First-principles data

Task: estimate the r2SCAN+rVV10 result for the etch step *Al + *H → AlH(g) (the Al is an adatom, and takes H from the terrace) on Al(111) with 0.9 H per nm² on its terrace (1.10 nm² cell).
Answer: zero-point correction to the reaction energy (to the separated products) -0.06 eV

Q: What does RPBE ΔSCF on r2SCAN+rVV10 geometries give for an N atom (in C11H24HfN3, which has no bond to the surface; bonded to H, 2 C and Hf) of reacted HfCp(NMe2)3 (turned into C11H24HfN3 (with H from the slab, with no bond to the surface)) on Ru(0001), with a full layer of H in fcc hollows (coverage 0.99 per nm²) (remark: its lab check passed, but had no case like this; other products may be lower; the hole is probably overscreened in this small cell; a charge-transfer final state, so the main line may lie higher)?
A: The core-level N 1s binding energy (from the Fermi level, calibrated to one measured line) is 400.89 eV.

Q: What does r2SCAN+rVV10 give for a free-standing (101) slab of polar orthorhombic (Pca21) Hf0.5Zr0.5O2 with 8 cation layers ([001] polar axis, Hf and Zr on alternating atomic planes, adsorption of 2 H2O per face plus transfer of 1 H⁺ from the positive to the negative face in each 37 Å² cell) (remark: not checked against measurements)?
A: The mean bond length of OH bound to 3 cations (at the polarization's positive face) is 2.32 Å and the mean Bader charge of OH bound to 3 cations (at the polarization's positive face) is -0.71 e.

Task: estimate the r2SCAN+rVV10 result for the Mo/o-Hf0.5Zr0.5O2/Mo stack in short circuit ((001)-oriented Pca2_1 film, (110)-oriented metal) (8 cation planes thick, ordered alloy, bcc Mo strained to fit the film, abrupt single-domain model, polarization counted from cubic fluorite, with Y in place of all the outermost cations and 1/2 O removed for each outermost cation at its top interface) (remark: not checked against measurements; such voltages were far off in lab checks, mostly with the wrong sign).
Answer: built-in voltage (top electron barrier minus bottom, at zero displacement field) 0.76 V

Q: What does r2SCAN+rVV10//rev-vdW-DF2 give for the reaction Mo(acac)* + O* → Mo(CH3C(O)CC(CH3)O)* + OH* on Mo(110) (acac: acetylacetonate) (remark: this method puts whole depositions too far uphill)?
A: The reaction energy (each species adsorbed separately) is 0.77 eV.

Task: estimate the r2SCAN + transition-state theory with r2SCAN vibrations result for AlHf (space group Cmcm, No. 63) (Al-rich by 0.2 at.%) (remark: this method missed its lab check on diffusion in compounds; a lower path may exist).
Answer: Arrhenius activation energy at 300 °C of the net-transport (not tracer) diffusivity of Al (along a) 2.92 eV, log10 of the net-transport (not tracer) diffusivity of Al in cm²/s at 100 °C (along a) -41.6, log10 of the net-transport (not tracer) diffusivity of Al in cm²/s at 300 °C (along a) -27.8, log10 of the net-transport (not tracer) diffusivity of Al in cm²/s at 400 °C (along a) -24.0, prefactor of the net-transport (not tracer) diffusivity of Al (along a) 0.008 cm²/s and activation volume of the net-transport (not tracer) diffusivity of Al (along a) 0.11 atomic volumes

Q: What does transition-state theory on r2SCAN+rVV10 give for the reaction Si-O + HF → Si-F + H-O of one molecule with one Si-O bond in amorphous porous organosilicate (SiCOH) with a 2:3 molar ratio of methyl groups to silicon (Si27C18O45H54 structural model) (at one Si–O–Si linkage of 128°, 1.64 Å breaking bond selected for a low-energy saddle point, target Si bonded to 3 O and 1 C, leaving O to 2 Si) (remark: not checked against measurements; the glass is a bond-switching model; no tunnelling or back reaction)?
A: The log10 of the prefactor in s⁻¹ (including the zero-point term, 900 °C) is 12.5.

Task: estimate the PBE0-D3(BJ)//ωB97X-D3(BJ) result for the gas-phase dissociation SiF3(StBu) → SiF2(StBu) + F (remark: not checked against measurements).
Answer: bond dissociation energy at 0 K 6.58 eV

Task: estimate the HSE06 (partly with r2SCAN force constants) + T-matrix and Boltzmann transport result for an O interstitial in beta-Si3N4 (space group P63/m, No. 176) (direction-averaged, at a neutral defect density of 1e20 cm^-3) (remark: the same calculation in r2SCAN missed its lab check; this method makes the pure crystal's conductivity far too high).
Answer: lattice thermal conductivity at 200 K 212 W/(m K), lattice thermal conductivity at 400 K 98.7 W/(m K) and lattice thermal conductivity at 600 K 65.0 W/(m K)

Q: What does r2SCAN+rVV10 give for a loss peak (mostly the O-H stretch of OH bonded to two Al; the higher in wavenumber of 2 such) in the infrared difference spectrum (after less before, reacting groups only, field normal to the surface, 20 cm-1 line width) of the step O-H* + MoOCl4 → O-MoOCl3* + HCl on surface-hydroxylated α-Al2O3(0001) with bridge-bonded OH at an areal density of 15.3 nm⁻² (1.4 nm² supercell) (remark: not checked against measurements; the product may have lower forms)?
A: The infrared intensity lost (per cell, as that of one line of the same height) is 25 km/mol.

Q: What does r2SCAN+rVV10 give for cobalt cluster containing 4 atoms, supported on iridium(111) (lowest in energy among the heaped or upright isomers)?
A: The shortest Co-Co distance within the cluster is 2.29 Å, the shortest distance to a surface Ir atom is 2.46 Å, the net Bader charge on the cluster is 1.07 e, the net Hirshfeld spin moment on the cluster is 8.7 μB and the adhesion energy against the free cluster frozen in this shape (positive if bound) is 9.32 eV.

Task: estimate the r2SCAN-D4//PBE0-D3(BJ) result for the gas-phase reaction La(NMe2)3 + H2O → La(NMe2)2(OH) + HNMe2 (remark: not checked against measurements).
Answer: reaction enthalpy at 298 K -70.4 kJ/mol

Task: estimate the ωB97X-D3(BJ) result for gaseous GeH2(NHMe2) (name: (dimethylamine)dihydridogermanium).
Answer: Hirshfeld charge on the Ge atom -0.05 e, Hirshfeld charge on each lone H on the central Ge -0.13 e and Hirshfeld charge on the dimethylamine ligand 0.31 e

Q: What does rev-vdW-DF2 give for SiHI2(ads) → SiI2(ads) + H(ads) on Si-terminated RhSi(011) (MnP type, axes b < a < c) (remark: this method missed its lab check)?
A: The activation barrier from the adsorbed reactant is 0.34 eV.

Q: What does HSE06 on r2SCAN geometries give for an O atom (neighbours Ga at 1.96 Å (which has 5 O), In at 2.08 Å (4 O), Zn at 2.24 Å (5 O), In at 2.26 Å (6 O); 3.51 Å from the defect) at an O vacancy (charge +1; the missing O was bonded to 2 In and 1 Ga; nearest metals In at 2.0 Å, In at 2.1 Å, Ga at 2.3 Å, Ga at 3.5 Å and In at 3.8 Å) in amorphous InGaZnO4 (cooled at 270 K/ps) (remark: not checked against measurements; a learned potential made the glass; this form is never the stable one in HSE06)?
A: The isotropic ¹⁷O hyperfine coupling is -51.9 MHz, the principal ¹⁷O hyperfine value (smallest in size) is -35.2 MHz, the principal ¹⁷O hyperfine value (middle in size) is -35.4 MHz and the principal ¹⁷O hyperfine value (largest in size) is -85.0 MHz.

Q: What does DD-PBE0 on HSE06 geometries give for a substitutional Sb impurity at the Ga site in GaN (charge +1, spin 1/2, about C3v symmetry, nucleus: Ga with 4 N at 1.92 to 1.97 Å, 3.88 Å from the atom with the most spin, mean of 6 alike)?
A: The quadrupole coupling eQVzz/h of ⁶⁹Ga is 13.0 MHz and the net spin on the atom (in its Voronoi cell) is 0.003 electrons.

Task: estimate the HSE06 result for ZrO2 doped with 12.5% V (cation-site basis) in the polar orthorhombic Pca2_1 phase, with 3.12% cation vacancies (cation-site basis) as charge compensation (fully relaxed, single Zr27V4O64 SQS) (remark: not checked against measurements; the polar phase is strongly distorted).
Answer: calculated band gap (counting any defect levels) 3.8 eV

Q: What does PBE0-D3(BJ)/SMD//B3LYP-D4 with 12 explicit outer waters give for the ligand-exchange equilibrium [Ge(HO2)(OH)3(H2O)] + H2O2 ⇌ [Ge(HO2)2(OH)2(H2O)] + H2O in water (ligand, in any protonation state: peroxide) (remark: not checked against measurements, and ωB97M-V/SMD's mean absolute error on binding constants is 1.8 log units)?
A: The log10 of the equilibrium constant at 25 °C is -3.2.

Q: What does CCSD(T)//ωB97X-D3(BJ) give for the gas-phase dissociation BMeF2 → BF2 + CH3 (remark: not checked against measurements)?
A: The bond dissociation energy at 0 K is 4.66 eV.

Task: estimate the r2SCAN+rVV10 result for HBr adsorbed on bare Ge(100), with buckled dimers (p(2×2)) (coverage 0.78 per nm², reacted: split into Br (on Ge) and H (on Ge), 1 Br-H bond opened).
Answer: shortest bond from adsorbate Br to surface Ge 2.35 Å and shortest bond from adsorbate H to surface Ge 1.53 Å

Task: estimate the DD-PBE0 result for O-site vacancy in amorphous quaternary In–Ga–Zn–O, In:Ga:Zn = 2:1:3 (E_F at CBM, ½O2 as reference state, 162-atom structure no. 6) (remark: a learned potential made the glass; not checked against measurements).
Answer: lowest formation energy plus long-range migration barrier (charge +2) 3.66 eV

Task: estimate the scalar-relativistic r2SCAN result for an isolated neutral Cr–Lu atom pair (lowest electronic state found, unrestricted calculation).
Answer: expectation value of S² (1.3 Å apart) 0.76, expectation value of S² (1.4 Å apart) 0.76, expectation value of S² (1.5 Å apart) 3.77, expectation value of S² (1.6 Å apart) 3.79, expectation value of S² (1.8 Å apart) 3.90 and expectation value of S² (2 Å apart) 4.21

Q: What does r2SCAN+rVV10 give for one Ne atom in amorphous Si2N2O (at one cell's lowest site, centred 3.19 Å from the nearest atom of the undisturbed glass, closest contact Ne to O 3.19 Å, at rest) (remark: a learned potential made the glass)?
A: The Bader charge of Ne is -0.02 e, the largest displacement of an atom of the glass is 0.00 Å and the strain energy of the glass is 0.00 eV.

Task: estimate the r2SCAN+rVV10 result for perovskite SrTiO3 with 1 Sr replaced by La and 1 Ti by Sc in a supercell of 8 formula units (one quasi-random cell, stress-free, space group R3) (remark: not checked against measurements).
Answer: share of O in the valence band edge 0.96, share of Ti in the conduction band edge 0.92 and share of O in the conduction band edge 0.05